Relaxed structures from a DFT study of interstitial C at the Σ5 (310)[001] symmetric tilt grain boundary in bcc Mo; one C atom per 0.31 nm² of boundary, pulled along its normal at 0 K with the lateral lattice held, 52-site bicrystal 5.2 Å across at its narrowest with boundaries 13 Å apart

They can include metastable forms, forms that only their symmetry keeps from distorting, and reference structures, such as a clean host or a free molecule. Many lattices were held, and may come from another functional. Learned potentials proposed many of the starting structures, and made any amorphous part.

A periodic cell (2 C and 52 Mo atoms), relaxed in RPBE with the lattice held, which leaves a compressive stress of 3.1 GPa along z:
54
Lattice="6.3545 0 0 -1.5886 5.0237 0 0 0 26.6131" pbc="T T T"
C 3.191 2.775 0.002
Mo 1.566 4.32 0.002
Mo 4.781 4.411 0.003
Mo 1.617 1.527 1.259
Mo 4.72 1.519 1.255
Mo -0.003 3.532 2.155
Mo 3.18 3.549 2.171
Mo 0 0.483 3.167
Mo 3.175 0.491 3.166
Mo 1.584 2.517 4.18
Mo 4.769 2.505 4.171
Mo -0.005 4.516 5.153
Mo 3.177 4.509 5.155
Mo 3.174 1.499 6.148
Mo -0.002 1.502 6.156
Mo 1.586 3.514 7.163
Mo 4.762 3.512 7.156
Mo 1.583 0.505 8.157
Mo 4.765 0.498 8.158
Mo -0.009 2.509 9.14
Mo 3.176 2.497 9.131
Mo 1.586 4.523 10.145
Mo 4.76 4.531 10.144
Mo 1.58 1.464 11.14
Mo 4.764 1.482 11.156
Mo 0.041 3.495 12.056
Mo 3.144 3.487 12.052
Mo -0.02 0.603 13.309
Mo 3.194 0.694 13.309
C 1.57 2.239 13.309
Mo 0.04 3.495 14.562
Mo 3.143 3.487 14.566
Mo 1.58 1.464 15.478
Mo 4.763 1.482 15.462
Mo 1.585 4.523 16.473
Mo 4.76 4.53 16.474
Mo -0.009 2.509 17.478
Mo 3.176 2.497 17.487
Mo 1.584 0.505 18.461
Mo 4.765 0.498 18.459
Mo 1.587 3.515 19.455
Mo 4.762 3.512 19.462
Mo -0.001 1.502 20.462
Mo 3.174 1.5 20.47
Mo -0.004 4.516 21.465
Mo 3.177 4.509 21.463
Mo 1.585 2.517 22.438
Mo 4.77 2.505 22.446
Mo 0.001 0.483 23.451
Mo 3.176 0.491 23.451
Mo 3.181 3.55 24.446
Mo -0.003 3.533 24.462
Mo 1.617 1.527 25.358
Mo 4.72 1.519 25.362

A periodic cell (2 C and 52 Mo atoms), relaxed in RPBE with the lattice held, which leaves a tensile stress of 8.4 GPa along z:
54
Lattice="6.3545 0 0 -1.5886 5.0237 0 0 0 27.4115" pbc="T T T"
C 3.191 2.784 0.004
Mo 1.566 4.327 0.004
Mo 4.778 4.438 0.002
Mo 1.618 1.549 1.294
Mo 4.717 1.544 1.29
Mo -0.001 3.554 2.234
Mo 3.182 3.564 2.235
Mo 0 0.506 3.269
Mo 3.177 0.517 3.264
Mo 1.585 2.532 4.31
Mo 4.769 2.52 4.301
Mo -0.005 4.528 5.311
Mo 3.176 4.519 5.309
Mo -0.001 1.507 6.343
Mo 3.174 1.504 6.335
Mo 1.585 3.513 7.378
Mo 4.761 3.51 7.37
Mo 1.583 0.498 8.404
Mo 4.764 0.489 8.402
Mo -0.01 2.497 9.412
Mo 3.174 2.485 9.403
Mo 1.582 4.5 10.449
Mo 4.759 4.51 10.443
Mo 1.576 1.453 11.478
Mo 4.76 1.463 11.479
Mo 0.042 3.473 12.423
Mo 3.141 3.467 12.419
Mo -0.02 0.58 13.709
Mo 3.192 0.69 13.709
C 1.567 2.233 13.709
Mo 0.042 3.473 14.997
Mo 3.142 3.467 15
Mo 1.577 1.453 15.941
Mo 4.76 1.463 15.94
Mo 1.582 4.5 16.97
Mo 4.759 4.51 16.976
Mo -0.01 2.496 18.007
Mo 3.174 2.484 18.016
Mo 1.583 0.497 19.015
Mo 4.764 0.488 19.017
Mo 1.584 3.512 20.041
Mo 4.76 3.509 20.049
Mo -0.003 1.507 21.076
Mo 3.173 1.504 21.084
Mo -0.007 4.528 22.108
Mo 3.175 4.519 22.11
Mo 1.584 2.531 23.108
Mo 4.767 2.52 23.117
Mo -0.002 0.506 24.149
Mo 3.175 0.516 24.154
Mo -0.004 3.554 25.184
Mo 3.18 3.563 25.184
Mo 1.615 1.549 26.125
Mo 4.714 1.542 26.128

A periodic cell (2 C and 52 Mo atoms), relaxed in RPBE with the lattice held, which leaves a tensile stress of 17.6 GPa along z:
54
Lattice="6.3545 0 0 -1.5886 5.0237 0 0 0 28.2099" pbc="T T T"
C 3.193 2.794 0
Mo 1.571 4.334 0.001
Mo 4.772 4.474 -0.002
Mo 1.619 1.571 1.326
Mo 4.715 1.573 1.324
Mo 0.002 3.573 2.309
Mo 3.185 3.58 2.296
Mo 0.003 0.526 3.371
Mo 3.181 0.54 3.36
Mo 1.589 2.545 4.439
Mo 4.771 2.534 4.429
Mo -0.003 4.538 5.467
Mo 3.178 4.528 5.462
Mo 0.002 1.509 6.526
Mo 3.178 1.506 6.518
Mo 1.588 3.509 7.589
Mo 4.764 3.506 7.581
Mo 1.588 0.486 8.645
Mo 4.769 0.477 8.64
Mo -0.006 2.481 9.678
Mo 3.177 2.47 9.668
Mo 1.585 4.475 10.747
Mo 4.763 4.489 10.735
Mo 1.581 1.435 11.81
Mo 4.764 1.441 11.799
Mo 0.051 3.443 12.783
Mo 3.147 3.443 12.782
Mo -0.006 0.54 14.104
Mo 3.194 0.68 14.104
C 1.572 2.221 14.105
Mo 0.051 3.441 15.429
Mo 3.146 3.442 15.43
Mo 1.581 1.434 16.401
Mo 4.764 1.441 16.413
Mo 1.585 4.473 17.465
Mo 4.763 4.488 17.476
Mo -0.006 2.481 18.534
Mo 3.177 2.469 18.544
Mo 1.588 0.486 19.566
Mo 4.769 0.477 19.571
Mo 1.588 3.508 20.622
Mo 4.764 3.506 20.63
Mo 0.002 1.508 21.685
Mo 3.178 1.506 21.693
Mo -0.003 4.537 22.745
Mo 3.178 4.528 22.749
Mo 1.588 2.545 23.772
Mo 4.771 2.533 23.782
Mo 0.002 0.526 24.84
Mo 3.18 0.54 24.851
Mo 0.001 3.573 25.903
Mo 3.184 3.579 25.915
Mo 1.617 1.571 26.886
Mo 4.713 1.571 26.887

A periodic cell (2 C and 52 Mo atoms), relaxed in RPBE with the lattice held, which leaves a tensile stress of 24.6 GPa along z:
54
Lattice="6.3545 0 0 -1.5886 5.0237 0 0 0 29.0083" pbc="T T T"
C 3.19 2.809 -0.001
Mo 1.572 4.343 0.006
Mo 1.623 1.596 1.362
Mo 4.713 1.613 1.361
Mo 0.008 3.595 2.388
Mo 3.188 3.602 2.365
Mo 0.008 0.548 3.481
Mo 3.186 0.567 3.463
Mo 4.777 2.55 4.564
Mo 1.595 2.559 4.574
Mo 0.002 4.548 5.631
Mo 3.182 4.54 5.621
Mo 0.006 1.511 6.713
Mo 3.183 1.51 6.706
Mo 1.593 3.506 7.801
Mo 4.769 3.505 7.794
Mo 1.593 0.476 8.886
Mo 4.773 0.469 8.877
Mo -0.003 2.467 9.943
Mo 3.179 2.458 9.933
Mo 1.587 4.45 11.044
Mo 4.766 4.469 11.026
Mo 1.585 1.415 12.142
Mo 4.766 1.421 12.12
Mo 0.06 3.405 13.144
Mo 3.15 3.42 13.148
Mo 0.013 0.5 14.52
Mo 3.193 0.675 14.505
C 1.575 2.209 14.506
Mo 0.06 3.415 15.865
Mo 3.149 3.419 15.862
Mo 1.583 1.418 16.871
Mo 4.763 1.423 16.888
Mo 1.583 4.453 17.968
Mo 4.761 4.47 17.985
Mo -0.009 2.47 19.067
Mo 3.174 2.459 19.079
Mo 1.584 0.479 20.125
Mo 4.765 0.471 20.134
Mo 1.583 3.508 21.208
Mo 4.76 3.506 21.218
Mo -0.005 1.512 22.297
Mo 3.172 1.51 22.307
Mo -0.01 4.547 23.382
Mo 3.171 4.54 23.39
Mo 4.764 2.548 24.448
Mo 1.582 2.559 24.435
Mo -0.005 0.548 25.53
Mo 3.173 0.565 25.547
Mo -0.006 3.595 26.628
Mo 3.174 3.599 26.644
Mo 4.698 1.6 27.648
Mo 1.609 1.6 27.654
Mo 4.751 4.516 28.985

A periodic cell (2 C and 52 Mo atoms), relaxed in RPBE with the lattice held, which leaves a tensile stress of 29.2 GPa along z:
54
Lattice="6.3545 0 0 -1.5886 5.0237 0 0 0 29.8067" pbc="T T T"
Mo 1.559 4.342 0.049
Mo 1.703 1.604 1.401
Mo 4.752 1.708 1.415
Mo 0.078 3.64 2.489
Mo 3.263 3.657 2.453
Mo 0.08 0.595 3.623
Mo 3.258 0.622 3.583
Mo 1.676 2.6 4.712
Mo 4.854 2.594 4.717
Mo 0.081 4.589 5.813
Mo 3.259 4.581 5.792
Mo 0.086 1.547 6.912
Mo 3.264 1.543 6.897
Mo 1.675 3.535 8.014
Mo 4.85 3.538 8.004
Mo 1.672 0.498 9.121
Mo 4.852 0.499 9.118
Mo 0.08 2.486 10.213
Mo 3.266 2.479 10.188
Mo 1.663 4.468 11.325
Mo 4.84 4.473 11.307
Mo 1.674 1.436 12.44
Mo 4.848 1.423 12.455
Mo 3.216 3.401 13.545
Mo 0.142 3.465 13.507
Mo 0.054 0.511 14.677
C 1.581 2.203 14.864
Mo 3.196 0.677 14.95
Mo 0.004 3.315 16.312
Mo 3.057 3.415 16.313
Mo 1.495 1.366 17.352
Mo 4.68 1.384 17.391
Mo 1.498 4.401 18.486
Mo 4.677 4.428 18.526
Mo -0.097 2.429 19.62
Mo 3.081 2.423 19.615
Mo 1.498 0.441 20.694
Mo 4.677 0.433 20.714
Mo 1.494 3.479 21.799
Mo 4.672 3.475 21.813
Mo -0.092 1.484 22.905
Mo 3.083 1.487 22.915
Mo -0.094 4.522 24.019
Mo 3.086 4.524 24.022
Mo 1.492 2.542 25.089
Mo 4.677 2.535 25.114
Mo -0.082 0.549 26.209
Mo 3.096 0.554 26.225
Mo 3.084 3.585 27.341
Mo -0.09 3.599 27.355
Mo 1.544 1.619 28.448
Mo 4.619 1.557 28.407
Mo 4.696 4.514 29.575
C 3.178 2.819 29.767

A periodic cell (2 C and 52 Mo atoms), relaxed in RPBE with the lattice held, which leaves a tensile stress of 25.7 GPa along z:
54
Lattice="6.3545 0 0 -1.5886 5.0237 0 0 0 30.2059" pbc="T T T"
Mo 1.729 1.733 1.263
Mo 4.394 2.03 1.628
Mo -0.037 3.99 2.673
Mo 3.158 3.967 2.805
Mo -0.036 0.935 3.823
Mo 3.12 0.933 3.821
Mo 1.545 2.919 4.898
Mo 4.732 2.927 4.876
Mo -0.046 4.915 5.992
Mo 3.135 4.92 6
Mo -0.041 1.88 7.081
Mo 3.141 1.883 7.068
Mo 4.723 3.867 8.131
Mo 1.547 3.879 8.163
Mo 1.551 0.843 9.236
Mo 4.732 0.845 9.242
Mo -0.042 2.845 10.338
Mo 3.144 2.826 10.301
Mo 1.535 4.822 11.42
Mo 4.709 4.825 11.378
Mo 1.559 1.776 12.467
Mo 4.734 1.805 12.523
Mo 0.02 3.824 13.604
Mo 3.135 3.776 13.57
Mo 0.106 0.808 14.644
C 1.519 2.61 14.702
Mo 3.083 1.072 15.008
Mo 3.034 3.288 16.369
Mo 0.36 2.997 16.726
Mo 4.795 1.04 17.764
Mo 1.601 1.056 17.9
Mo 1.641 4.093 18.915
Mo 4.798 4.089 18.919
Mo 0.03 2.098 19.971
Mo 3.217 2.105 19.992
Mo 1.627 0.103 21.094
Mo 4.807 0.108 21.085
Mo 1.621 3.141 22.161
Mo 4.803 3.143 22.176
Mo 0.039 1.155 23.225
Mo 3.215 1.143 23.258
Mo 0.031 4.176 24.337
Mo 3.212 4.179 24.33
Mo 1.618 2.196 25.394
Mo 4.805 2.177 25.432
Mo 0.054 0.196 26.472
Mo 3.228 0.198 26.514
Mo 0.028 3.216 27.618
Mo 3.203 3.244 27.561
Mo 1.627 1.246 28.664
Mo 4.742 1.195 28.699
Mo 4.658 4.211 29.73
C 3.245 2.409 29.797
Mo 1.682 3.943 30.106

A periodic cell (2 C and 52 Mo atoms), relaxed in RPBE with the lattice held, which leaves a tensile stress of 25.7 GPa along z:
54
Lattice="6.3545 0 0 -1.5886 5.0237 0 0 0 30.0062" pbc="T T T"
Mo 1.745 1.796 1.316
Mo 4.454 1.923 1.568
Mo -0.016 3.888 2.614
Mo 3.183 3.927 2.744
Mo -0.007 0.853 3.765
Mo 3.153 0.857 3.756
Mo 1.571 2.849 4.83
Mo 4.761 2.85 4.812
Mo -0.017 4.844 5.931
Mo 3.163 4.845 5.935
Mo -0.015 1.807 7.015
Mo 3.166 1.807 7
Mo 1.575 3.806 8.099
Mo 4.751 3.797 8.064
Mo 1.576 0.769 9.173
Mo 4.757 0.775 9.18
Mo 3.171 2.757 10.234
Mo -0.017 2.772 10.273
Mo 4.735 4.753 11.317
Mo 1.561 4.754 11.351
Mo 1.582 1.707 12.405
Mo 4.757 1.735 12.463
Mo 3.146 3.704 13.499
Mo 0.038 3.753 13.536
Mo 0.134 0.746 14.614
C 1.539 2.535 14.632
Mo 3.123 0.998 14.95
Mo 3.015 3.224 16.313
Mo 0.306 3.083 16.574
Mo 4.774 1.122 17.618
Mo 1.575 1.086 17.751
Mo 1.605 4.154 18.762
Mo 4.766 4.157 18.77
Mo -0.002 2.162 19.819
Mo 3.188 2.164 19.836
Mo 1.595 0.167 20.941
Mo 4.775 0.169 20.936
Mo 1.592 3.206 22.007
Mo 4.773 3.207 22.021
Mo 0.008 1.217 23.07
Mo 3.183 1.208 23.105
Mo 0.002 4.239 24.186
Mo 3.182 4.245 24.178
Mo 1.588 2.258 25.24
Mo 4.776 2.242 25.278
Mo 0.023 0.261 26.322
Mo 3.198 0.261 26.357
Mo 3.177 3.308 27.41
Mo 0.002 3.279 27.469
Mo 1.614 1.312 28.504
Mo 4.722 1.262 28.542
C 3.219 2.481 29.636
Mo 4.628 4.268 29.621
Mo 1.639 4.021 29.955

A periodic cell (52 Mo atoms), relaxed in r2SCAN with the lattice held, which leaves a compressive stress of 0.1 GPa along z:
52
Lattice="6.3104 0 0 -1.5776 4.9888 0 0 0 26.4283" pbc="T T T"
Mo 1.581 4.45 0.003
Mo 4.736 4.45 0.004
Mo 1.156 1.505 1.2
Mo 4.311 1.505 1.2
Mo -0.318 3.506 2.123
Mo 2.837 3.506 2.123
Mo 2.818 0.492 3.121
Mo 5.973 0.492 3.121
Mo 1.249 2.504 4.127
Mo 4.404 2.504 4.127
Mo -0.331 4.492 5.112
Mo 2.825 4.492 5.113
Mo -0.332 1.497 6.107
Mo 2.823 1.497 6.107
Mo 1.243 3.5 7.117
Mo 4.398 3.5 7.117
Mo 1.245 0.505 8.112
Mo 4.4 0.505 8.112
Mo -0.332 2.492 9.097
Mo 2.824 2.492 9.097
Mo 1.235 4.503 10.102
Mo 4.39 4.503 10.102
Mo 1.252 1.49 11.103
Mo 4.407 1.49 11.103
Mo -0.424 3.491 12.023
Mo 2.731 3.491 12.023
Mo -0.011 0.542 13.218
Mo 3.144 0.542 13.218
Mo 0.413 3.487 14.414
Mo 3.569 3.487 14.414
Mo 1.887 1.486 15.338
Mo 5.043 1.486 15.338
Mo -1.249 4.501 16.335
Mo 1.906 4.5 16.335
Mo 0.321 2.489 17.342
Mo 3.476 2.489 17.342
Mo 1.9 0.5 18.327
Mo 5.055 0.5 18.327
Mo 1.901 3.496 19.321
Mo 5.057 3.495 19.321
Mo 0.326 1.493 20.331
Mo 3.482 1.493 20.331
Mo 0.324 4.487 21.326
Mo 3.48 4.488 21.326
Mo 1.901 2.5 22.311
Mo 5.056 2.5 22.311
Mo 0.335 0.489 23.316
Mo 3.49 0.489 23.316
Mo 0.317 3.502 24.317
Mo 3.472 3.502 24.317
Mo 1.993 1.501 25.237
Mo 5.149 1.501 25.237

A periodic cell (52 Mo atoms), relaxed in r2SCAN with the lattice held, which leaves a tensile stress of 11.1 GPa along z:
52
Lattice="6.3104 0 0 -1.5776 4.9888 0 0 0 27.2212" pbc="T T T"
Mo 1.578 4.479 0.003
Mo 4.733 4.479 0.004
Mo 1.152 1.522 1.241
Mo 4.307 1.522 1.24
Mo -0.334 3.529 2.213
Mo 2.821 3.529 2.213
Mo 2.814 0.511 3.225
Mo 5.969 0.511 3.226
Mo 1.239 2.514 4.262
Mo 4.394 2.513 4.262
Mo -0.34 4.499 5.272
Mo 2.815 4.499 5.273
Mo -0.341 1.498 6.291
Mo 2.815 1.498 6.291
Mo 1.235 3.495 7.329
Mo 4.39 3.494 7.329
Mo 1.237 0.494 8.348
Mo 4.393 0.494 8.348
Mo -0.341 2.478 9.36
Mo 2.815 2.478 9.359
Mo 1.232 4.481 10.394
Mo 4.387 4.481 10.394
Mo 1.236 1.463 11.408
Mo 4.391 1.463 11.408
Mo -0.427 3.468 12.379
Mo 2.729 3.468 12.379
Mo -0.011 0.511 13.614
Mo 3.144 0.511 13.614
Mo 0.415 3.468 14.851
Mo 3.571 3.468 14.851
Mo 1.901 1.461 15.824
Mo 5.056 1.461 15.824
Mo -1.247 4.479 16.836
Mo 1.908 4.479 16.836
Mo 0.328 2.476 17.872
Mo 3.483 2.476 17.872
Mo 1.907 0.491 18.883
Mo 5.062 0.491 18.884
Mo 1.907 3.492 19.902
Mo 5.063 3.492 19.902
Mo 0.332 1.496 20.94
Mo 3.487 1.496 20.94
Mo 0.329 4.496 21.959
Mo 3.484 4.496 21.959
Mo 1.907 2.512 22.97
Mo 5.062 2.512 22.97
Mo 0.335 0.51 24.005
Mo 3.49 0.51 24.005
Mo 0.33 3.527 25.018
Mo 3.486 3.527 25.018
Mo 1.994 1.522 25.99
Mo 5.149 1.523 25.99

A periodic cell (52 Mo atoms), relaxed in r2SCAN with the lattice held, which leaves a tensile stress of 20.1 GPa along z:
52
Lattice="6.3104 0 0 -1.5776 4.9888 0 0 0 28.014" pbc="T T T"
Mo 1.579 4.522 0.002
Mo 4.734 4.522 0.003
Mo 1.144 1.551 1.278
Mo 4.299 1.551 1.279
Mo -0.346 3.565 2.304
Mo 2.809 3.564 2.304
Mo 2.813 0.54 3.332
Mo 5.968 0.539 3.332
Mo 1.234 2.533 4.397
Mo 4.389 2.533 4.397
Mo -0.345 4.514 5.434
Mo 2.81 4.514 5.434
Mo -0.344 1.507 6.475
Mo 2.811 1.507 6.475
Mo 1.232 3.497 7.539
Mo 4.387 3.497 7.539
Mo 1.234 0.49 8.58
Mo 4.39 0.49 8.581
Mo -0.344 2.471 9.618
Mo 2.811 2.471 9.618
Mo 1.233 4.465 10.681
Mo 4.388 4.465 10.681
Mo 1.227 1.44 11.71
Mo 4.382 1.44 11.71
Mo -0.429 3.449 12.732
Mo 2.725 3.45 12.732
Mo -0.007 0.479 14.011
Mo 3.149 0.478 14.008
Mo 0.428 3.449 15.286
Mo 3.582 3.449 15.286
Mo 1.918 1.436 16.311
Mo 5.073 1.436 16.31
Mo -1.242 4.461 17.338
Mo 1.913 4.461 17.338
Mo 0.337 2.467 18.404
Mo 3.493 2.467 18.403
Mo 1.916 0.485 19.44
Mo 5.071 0.486 19.44
Mo 1.915 3.493 20.481
Mo 5.07 3.493 20.482
Mo 0.339 1.503 21.545
Mo 3.494 1.503 21.546
Mo 0.337 4.51 22.587
Mo 3.492 4.51 22.587
Mo 1.915 2.529 23.625
Mo 5.07 2.529 23.625
Mo 0.338 0.535 24.688
Mo 3.494 0.535 24.688
Mo 0.345 3.56 25.717
Mo 3.5 3.56 25.717
Mo 2.001 1.55 26.739
Mo 5.156 1.551 26.739

A periodic cell (52 Mo atoms), relaxed in r2SCAN with the lattice held, which leaves a tensile stress of 26.9 GPa along z:
52
Lattice="6.3104 0 0 -1.5776 4.9888 0 0 0 28.8069" pbc="T T T"
Mo 1.578 4.566 0.001
Mo 4.734 4.566 0.006
Mo 1.133 1.577 1.318
Mo 4.288 1.576 1.318
Mo -0.354 3.597 2.397
Mo 2.802 3.597 2.399
Mo 2.818 0.561 3.444
Mo 5.973 0.561 3.444
Mo 1.236 2.547 4.536
Mo 4.391 2.547 4.536
Mo -0.343 4.523 5.599
Mo 2.812 4.523 5.599
Mo -0.34 1.51 6.662
Mo 2.815 1.51 6.662
Mo 1.237 3.495 7.746
Mo 4.392 3.495 7.746
Mo 1.238 0.483 8.809
Mo 4.393 0.483 8.809
Mo -0.339 2.459 9.873
Mo 2.816 2.459 9.873
Mo 1.24 4.444 10.963
Mo 4.395 4.445 10.963
Mo 1.222 1.41 12.011
Mo 4.377 1.41 12.011
Mo -0.435 3.425 13.084
Mo 2.72 3.425 13.084
Mo -0.003 0.435 14.406
Mo 3.152 0.435 14.409
Mo 0.441 3.425 15.722
Mo 3.596 3.425 15.722
Mo 1.928 1.405 16.802
Mo 5.083 1.405 16.802
Mo -1.243 4.441 17.848
Mo 1.912 4.441 17.847
Mo 0.338 2.455 18.94
Mo 3.494 2.455 18.94
Mo 1.917 0.479 20.003
Mo 5.073 0.479 20.003
Mo 1.915 3.492 21.066
Mo 5.07 3.492 21.066
Mo 0.337 1.507 22.15
Mo 3.493 1.507 22.15
Mo 0.337 4.519 23.213
Mo 3.492 4.519 23.213
Mo 1.914 2.543 24.277
Mo 5.069 2.543 24.277
Mo 0.335 0.557 25.366
Mo 3.49 0.557 25.366
Mo 0.352 3.592 26.414
Mo 3.508 3.592 26.414
Mo 2.01 1.576 27.488
Mo 5.165 1.577 27.487

A periodic cell (52 Mo atoms), relaxed in r2SCAN with the lattice held, which leaves a tensile stress of 29.7 GPa along z:
52
Lattice="6.3104 0 0 -1.5776 4.9888 0 0 0 29.2033" pbc="T T T"
Mo 4.739 4.594 0.009
Mo 1.131 1.591 1.335
Mo 4.286 1.589 1.336
Mo -0.349 3.617 2.445
Mo 2.806 3.616 2.447
Mo 2.829 0.576 3.5
Mo 5.984 0.576 3.5
Mo 1.248 2.558 4.604
Mo 4.403 2.558 4.604
Mo -0.33 4.532 5.68
Mo 2.825 4.532 5.68
Mo -0.328 1.517 6.753
Mo 2.828 1.517 6.753
Mo 1.251 3.5 7.846
Mo 4.406 3.499 7.845
Mo 1.251 0.485 8.919
Mo 4.406 0.485 8.919
Mo -0.326 2.459 9.996
Mo 2.829 2.459 9.996
Mo 1.252 4.441 11.096
Mo 4.407 4.441 11.096
Mo 1.229 1.401 12.154
Mo 4.384 1.401 12.154
Mo -0.434 3.421 13.255
Mo 2.722 3.42 13.254
Mo 0.002 0.416 14.599
Mo 3.156 0.417 14.604
Mo 0.452 3.419 15.937
Mo 3.608 3.419 15.937
Mo 1.933 1.394 17.046
Mo 5.088 1.393 17.048
Mo -1.246 4.435 18.101
Mo 1.91 4.434 18.102
Mo 0.335 2.452 19.205
Mo 3.49 2.452 19.205
Mo 1.914 0.478 20.281
Mo 5.07 0.478 20.282
Mo 1.911 3.493 21.355
Mo 5.066 3.493 21.354
Mo 0.333 1.51 22.448
Mo 3.488 1.51 22.447
Mo 0.333 4.525 23.52
Mo 3.488 4.524 23.52
Mo 1.91 2.551 24.598
Mo 5.065 2.551 24.597
Mo 0.331 0.569 25.698
Mo 3.487 0.568 25.697
Mo 0.355 3.609 26.756
Mo 3.511 3.608 26.756
Mo 2.017 1.588 27.856
Mo 5.171 1.59 27.855
Mo 1.582 4.593 29.198

A periodic cell (52 Mo atoms), relaxed in r2SCAN with the lattice held, which leaves a tensile stress of 30.9 GPa along z:
52
Lattice="6.3104 0 0 -1.5776 4.9888 0 0 0 29.4015" pbc="T T T"
Mo 4.738 4.602 0.029
Mo 1.125 1.592 1.346
Mo 4.277 1.586 1.345
Mo -0.354 3.621 2.466
Mo 2.803 3.618 2.478
Mo 2.828 0.575 3.531
Mo 5.983 0.575 3.529
Mo 1.247 2.557 4.64
Mo 4.402 2.556 4.638
Mo -0.333 4.529 5.721
Mo 2.823 4.529 5.723
Mo -0.329 1.513 6.8
Mo 2.826 1.513 6.799
Mo 1.249 3.495 7.897
Mo 4.404 3.494 7.895
Mo 1.248 0.479 8.973
Mo 4.404 0.479 8.974
Mo -0.328 2.452 10.058
Mo 2.828 2.451 10.057
Mo 1.251 4.432 11.163
Mo 4.405 4.433 11.163
Mo 1.225 1.389 12.225
Mo 4.379 1.391 12.223
Mo -0.443 3.414 13.341
Mo 2.714 3.411 13.339
Mo -0.002 0.401 14.686
Mo 3.151 0.399 14.712
Mo 0.452 3.41 16.046
Mo 3.608 3.413 16.046
Mo 1.929 1.382 17.169
Mo 5.083 1.383 17.175
Mo -1.252 4.427 18.231
Mo 1.904 4.426 18.23
Mo 0.329 2.445 19.339
Mo 3.484 2.445 19.339
Mo 1.909 0.472 20.422
Mo 5.064 0.472 20.423
Mo 1.905 3.488 21.5
Mo 5.061 3.488 21.499
Mo 0.327 1.507 22.596
Mo 3.482 1.507 22.595
Mo 0.327 4.522 23.674
Mo 3.482 4.522 23.674
Mo 1.904 2.549 24.758
Mo 5.058 2.55 24.756
Mo 0.325 0.569 25.862
Mo 3.482 0.567 25.863
Mo 0.35 3.612 26.927
Mo 3.508 3.609 26.922
Mo 2.017 1.586 28.04
Mo 5.17 1.591 28.038
Mo 1.576 4.599 29.373

A periodic cell (52 Mo atoms), relaxed in PBEsol with the lattice held, which leaves a compressive stress of 0.3 GPa along z:
52
Lattice="6.2637 0 0 -1.5659 4.9519 0 0 0 26.233" pbc="T T T"
Mo 1.165 1.487 1.186
Mo 4.297 1.487 1.186
Mo -0.301 3.48 2.107
Mo 2.831 3.48 2.107
Mo 2.813 0.487 3.094
Mo 5.945 0.487 3.094
Mo 1.254 2.483 4.09
Mo 4.386 2.482 4.09
Mo -0.312 4.456 5.069
Mo 2.82 4.456 5.069
Mo -0.314 1.482 6.056
Mo 2.818 1.482 6.056
Mo 1.25 3.471 7.057
Mo 4.382 3.471 7.057
Mo 1.252 0.498 8.045
Mo 4.384 0.498 8.045
Mo -0.313 2.47 9.025
Mo 2.819 2.47 9.025
Mo 1.243 4.465 10.018
Mo 4.375 4.465 10.018
Mo 1.261 1.474 11.01
Mo 4.393 1.474 11.01
Mo -0.4 3.467 11.926
Mo 2.732 3.467 11.926
Mo -0.006 0.566 13.113
Mo 3.126 0.566 13.114
Mo 0.4 3.463 14.303
Mo 3.532 3.463 14.303
Mo 1.866 1.471 15.224
Mo 4.998 1.47 15.224
Mo -1.248 4.463 16.21
Mo 1.884 4.463 16.21
Mo 0.31 2.468 17.207
Mo 3.442 2.468 17.206
Mo 1.876 0.494 18.185
Mo 5.008 0.494 18.186
Mo 1.878 3.468 19.173
Mo 5.01 3.468 19.173
Mo 0.314 1.479 20.174
Mo 3.446 1.479 20.174
Mo 0.312 4.452 21.162
Mo 3.444 4.452 21.162
Mo 1.877 2.48 22.141
Mo 5.009 2.48 22.142
Mo 0.322 0.485 23.135
Mo 3.454 0.485 23.135
Mo 0.304 3.476 24.126
Mo 3.436 3.475 24.127
Mo 1.964 1.483 25.042
Mo 5.096 1.482 25.042
Mo 1.571 4.384 26.23
Mo 4.703 4.384 26.23

A periodic cell (52 Mo atoms), relaxed in PBEsol with the lattice held, which leaves a tensile stress of 11.2 GPa along z:
52
Lattice="6.2637 0 0 -1.5659 4.9519 0 0 0 27.02" pbc="T T T"
Mo 4.698 4.414 -0.003
Mo 1.158 1.508 1.227
Mo 4.289 1.507 1.227
Mo -0.321 3.506 2.195
Mo 2.811 3.506 2.196
Mo 2.804 0.511 3.199
Mo 5.936 0.511 3.199
Mo 1.241 2.498 4.224
Mo 4.373 2.498 4.223
Mo -0.324 4.469 5.229
Mo 2.807 4.469 5.229
Mo -0.326 1.49 6.241
Mo 2.805 1.49 6.241
Mo 1.238 3.472 7.269
Mo 4.37 3.472 7.269
Mo 1.24 0.494 8.281
Mo 4.372 0.494 8.282
Mo -0.326 2.463 9.288
Mo 2.806 2.463 9.288
Mo 1.234 4.449 10.309
Mo 4.366 4.449 10.309
Mo 1.239 1.456 11.317
Mo 4.371 1.456 11.316
Mo -0.407 3.452 12.281
Mo 2.725 3.453 12.282
Mo -0.014 0.542 13.508
Mo 3.118 0.542 13.507
Mo 0.394 3.449 14.737
Mo 3.525 3.448 14.737
Mo 1.872 1.45 15.706
Mo 5.004 1.45 15.706
Mo -1.252 4.444 16.709
Mo 1.879 4.445 16.709
Mo 0.31 2.457 17.733
Mo 3.442 2.458 17.734
Mo 1.876 0.487 18.739
Mo 5.008 0.487 18.739
Mo 1.878 3.466 19.751
Mo 5.01 3.466 19.751
Mo 0.314 1.484 20.779
Mo 3.446 1.483 20.779
Mo 0.311 4.461 21.792
Mo 3.443 4.461 21.792
Mo 1.877 2.492 22.798
Mo 5.009 2.492 22.798
Mo 0.317 0.506 23.819
Mo 3.449 0.506 23.819
Mo 0.312 3.499 24.827
Mo 3.444 3.499 24.827
Mo 1.958 1.503 25.791
Mo 5.089 1.503 25.791
Mo 1.566 4.413 27.016
